Simulation summary

- reaction Ru(cod)(CO)3* → Ru(cyclo[CCH2CH2CHCHCH2CH2CH])(CO)3* + H* on Ru(0001) precovered with 7.5 NH per nm², 1.59 nm² cell, cod: 1,5-cyclooctadiene: harmonic transition-state theory on RPBE//rev-vdW-DF2 (remark: the layer has a lower arrangement that the search missed; the barrier may be too high, as the path starts above the reactants' lowest state; the saddle has no imaginary mode on a rigid slab; may be too fast, as any rise to the separated fragments isn't counted) log10 of the reactive uptake coefficient at 300 °C, excluding site blocking by the layer -20.0